Simulation summary

SrCoRuSi2 (I-4m2) was studied in r2SCAN, where its Im ε_inter at ħω = 3 eV equals 13 and its Im ε_inter at ħω = 5 eV equals 7.1.